Simulation summary

At the r²SCAN+rVV10 level, orthorhombic KMnSb (No. 63) shows a separation ΔE between the top valence band and the next lower band at the hole band edge of 0.16 eV, a minimum energy separation to the next conduction band for states near the CBM of 0.00 eV and a minimum splitting between the top two valence bands near the VBM of 0.10 eV.
At the r²SCAN level, monoclinic AgCrGeS4 (No. 6) shows a separation ΔE between the top valence band and the next lower band at the hole band edge of 0.18 eV, a minimum energy separation to the next conduction band for states near the CBM of 0.89 eV and a minimum splitting between the top two valence bands near the VBM of 0.18 eV.
At the r²SCAN+rVV10 level, trigonal AsClGa (No. 164) shows a separation ΔE between the top valence band and the next lower band at the hole band edge of 0.00 eV, a minimum energy separation to the next conduction band for states near the CBM of 0.67 eV, a minimum splitting between the top two valence bands near the VBM of 0.00 eV and an average in-plane m_e* of 0.11 m₀.
According to r²SCAN+rVV10, trigonal Fe2Ga2S5 (No. 164) has a separation ΔE between the top valence band and the next lower band at the hole band edge of 0.25 eV, a minimum energy separation to the next conduction band for states near the CBM of 0.00 eV and a minimum splitting between the top two valence bands near the VBM of 0.12 eV.
At the r²SCAN level, Tl2Zr(BO3)2 (R-3m) shows a separation ΔE between the top valence band and the next lower band at the hole band edge of 0.37 eV, a minimum energy separation to the next conduction band for states near the CBM of 0.53 eV and a minimum splitting between the top two valence bands near the VBM of 0.35 eV.
At the r²SCAN level, orthorhombic I2Zr (No. 31) shows a separation ΔE between the top valence band and the next lower band at the hole band edge of 0.46 eV, a minimum energy separation to the next conduction band for states near the CBM of 0.00 eV, a minimum splitting between the top two valence bands near the VBM of 0.21 eV, an average effective mass of the heavier carrier (r2SCAN) of 1.00 m₀ and a contrast in directionality between electrons and holes from r²SCAN of 12.2.
At the r²SCAN+rVV10 level, monoclinic Br2HgI3La (No. 6) shows a separation ΔE between the top valence band and the next lower band at the hole band edge of 0.09 eV, a minimum energy separation to the next conduction band for states near the CBM of 0.39 eV, a minimum splitting between the top two valence bands near the VBM of 0.00 eV, an abs(E_c↑ − E_c↓) of 0.00 eV, a magnitude of the exchange splitting of the valence band edge of 0.00 eV and an average in-plane m_e* of 0.50 m₀.
At the r²SCAN+rVV10 level, trigonal Cd3Cl3P (No. 164) shows a separation ΔE between the top valence band and the next lower band at the hole band edge of 0.22 eV, a minimum energy separation to the next conduction band for states near the CBM of 1.34 eV, a minimum splitting between the top two valence bands near the VBM of 0.00 eV and an electron DOS effective mass m*_DOS (limited) of 0.28 m₀.
At the r²SCAN level, baddeleyite-type FOSc shows a separation ΔE between the top valence band and the next lower band at the hole band edge of 0.00 eV, a minimum energy separation to the next conduction band for states near the CBM of 0.02 eV, a minimum splitting between the top two valence bands near the VBM of 0.00 eV, an average effective mass of the heavier carrier (r2SCAN) of 3.41 m₀ and an electron–hole mass asymmetry at the r²SCAN level (larger mean mass divided by smaller) of 1.89.
At the r²SCAN+rVV10 level, rhombohedral AgInP2Se6 (No. 146) shows a separation ΔE between the top valence band and the next lower band at the hole band edge of 0.40 eV, a minimum energy separation to the next conduction band for states near the CBM of 1.05 eV, a minimum splitting between the top two valence bands near the VBM of 0.16 eV and an avg. intralayer hole eff. mass of 0.82 m₀.
According to r²SCAN+rVV10, PdPtCl6 (P-1) has a separation ΔE between the top valence band and the next lower band at the hole band edge of 0.58 eV, a minimum energy separation to the next conduction band for states near the CBM of 1.06 eV, a minimum splitting between the top two valence bands near the VBM of 0.18 eV and a larger of the electron and hole density-of-states effective masses of 4.70 m₀.
According to a calculation of effective masses (r²SCAN on HSE06+D3's structure, without spin-orbit coupling), trigonal Cu3Ge4I7Te2 (No. 156) has a separation ΔE between the top valence band and the next lower band at the hole band edge of 0.00 eV, a minimum energy separation to the next conduction band for states near the CBM of 0.00 eV and a minimum splitting between the top two valence bands near the VBM of 0.00 eV.
According to r²SCAN+rVV10, 3R-Cl2Zr (No. 160) has a separation ΔE between the top valence band and the next lower band at the hole band edge of 3.00 eV, a minimum energy separation to the next conduction band for states near the CBM of 0.53 eV, a minimum splitting between the top two valence bands near the VBM of 3.00 eV and an avg. intralayer hole eff. mass of 0.47 m₀.
At the r²SCAN level, CdAl2Te4 (P-3m1) shows a separation ΔE between the top valence band and the next lower band at the hole band edge of 0.58 eV, a minimum energy separation to the next conduction band for states near the CBM of 0.40 eV, a minimum splitting between the top two valence bands near the VBM of 0.00 eV and an average in-plane electron effective mass (r2SCAN) of 0.21 m₀.
At the a calculation of effective masses (r²SCAN on HSE06's structure, without spin-orbit coupling) level, tetragonal O3W (No. 129) shows a separation ΔE between the top valence band and the next lower band at the hole band edge of 0.44 eV, a minimum energy separation to the next conduction band for states near the CBM of 1.08 eV and a minimum splitting between the top two valence bands near the VBM of 0.35 eV.
At the a calculation of effective masses (r²SCAN on HSE06's structure, without spin-orbit coupling) level, monoclinic O8TaTh2Y (No. 13) shows a separation ΔE between the top valence band and the next lower band at the hole band edge of 0.42 eV, a minimum energy separation to the next conduction band for states near the CBM of 0.00 eV, a minimum splitting between the top two valence bands near the VBM of 0.28 eV, an abs(E_c↑ − E_c↓) of 0.00 eV and a magnitude of the exchange splitting of the valence band edge of 0.00 eV.
At the a calculation of effective masses (r²SCAN on HSE06's structure, without spin-orbit coupling) level, RbSr2Ta3O10 (P4/mmm) shows a separation ΔE between the top valence band and the next lower band at the hole band edge of 0.00 eV, a minimum energy separation to the next conduction band for states near the CBM of 0.62 eV and a minimum splitting between the top two valence bands near the VBM of 0.00 eV.
At the r²SCAN level, monoclinic Ga2Mg2O5 (No. 12) shows a separation ΔE between the top valence band and the next lower band at the hole band edge of 0.18 eV, a minimum energy separation to the next conduction band for states near the CBM of 2.04 eV, a minimum splitting between the top two valence bands near the VBM of 0.08 eV, an abs(E_c↑ − E_c↓) of 0.00 eV and a magnitude of the exchange splitting of the valence band edge of 0.00 eV.
According to r²SCAN+rVV10, rhombohedral In2S5Zn2 (No. 160) has a separation ΔE between the top valence band and the next lower band at the hole band edge of 0.00 eV, a minimum energy separation to the next conduction band for states near the CBM of 0.94 eV, a minimum splitting between the top two valence bands near the VBM of 0.00 eV, a max(⟨m_e*⟩, ⟨m_h*⟩) of 0.88 m₀ and an e–h directional contrast of 11.0.
According to r²SCAN+rVV10, tetragonal Ag2FeGaTe4 (No. 115) has a separation ΔE between the top valence band and the next lower band at the hole band edge of 0.35 eV, a minimum energy separation to the next conduction band for states near the CBM of 0.04 eV and a minimum splitting between the top two valence bands near the VBM of 0.25 eV.
At the r²SCAN level, trigonal Ag2O3Se (No. 157) shows a separation ΔE between the top valence band and the next lower band at the hole band edge of 0.00 eV, a minimum energy separation to the next conduction band for states near the CBM of 2.85 eV, a minimum splitting between the top two valence bands near the VBM of 0.00 eV and a r2SCAN hole effective mass averaged in the layer plane of 0.89 m₀.
According to r²SCAN+rVV10, tetragonal Br2Cs2I2Pb (No. 139) has a separation ΔE between the top valence band and the next lower band at the hole band edge of 0.84 eV, a minimum energy separation to the next conduction band for states near the CBM of 0.00 eV, a minimum splitting between the top two valence bands near the VBM of 0.75 eV, an abs(E_c↑ − E_c↓) of 0.00 eV and a magnitude of the exchange splitting of the valence band edge of 0.00 eV.
At the r²SCAN+rVV10 level, tetragonal CuFeS2 (No. 115) shows a separation ΔE between the top valence band and the next lower band at the hole band edge of 0.12 eV, a minimum energy separation to the next conduction band for states near the CBM of 0.18 eV and a minimum splitting between the top two valence bands near the VBM of 0.12 eV.
According to r²SCAN+rVV10, CuCd2I5 (P21/m) has a separation ΔE between the top valence band and the next lower band at the hole band edge of 0.48 eV, a minimum energy separation to the next conduction band for states near the CBM of 0.00 eV, a minimum splitting between the top two valence bands near the VBM of 0.38 eV, a lightest in-plane hole effective mass of 0.49 m₀ and a ratio of largest to smallest in-plane hole effective mass of 102.5.